DFT results

compound  space group  functional  result
YScTeS  R3m  r2SCAN  nearest neighbours (Sc–S) 2.65 Å; nearest neighbours (Y–S) 2.70 Å; nearest neighbours (Sc–Te) 3.01 Å
Mg2Co5PtB2  P4/mbm  r2SCAN  nearest neighbours (Co–B) 2.01 Å; nearest neighbours (Co–Pt) 2.55 Å; nearest neighbours (Mg–B) 2.57 Å
Na2TlAsS4  Pmn2_1  r²SCAN+rVV10  nearest neighbours (As–S) 2.17 Å; nearest neighbours (Na–S) 2.70 Å; nearest neighbours (Tl–S) 2.91 Å
YScGeSe  R3m  r2SCAN  nearest neighbours (Sc–Ge) 2.73 Å; nearest neighbours (Sc–Se) 2.85 Å; nearest neighbours (Y–Ge) 2.85 Å
Sr2Fe2Si2C  C2/m  r2SCAN  nearest neighbours (Fe–C) 1.78 Å; nearest neighbours (Fe–Si) 2.29 Å; nearest neighbours (Sr–C) 2.80 Å
Ti3CrRh2  Cmmm  r2SCAN  nearest neighbours (Ti–Cr) 2.55 Å; nearest neighbours (Ti–Rh) 2.65 Å
C12H8Cl2N2O5  P-1  r²SCAN+rVV10  nearest neighbours (C–Cl) 1.73 Å
Ca2CuIn3  Pmm2  r2SCAN  nearest neighbours (Cu–In) 2.66 Å; nearest neighbours (In–In) 2.88 Å; nearest neighbours (Ca–In) 3.16 Å; nearest neighbours (Ca–Cu) 3.18 Å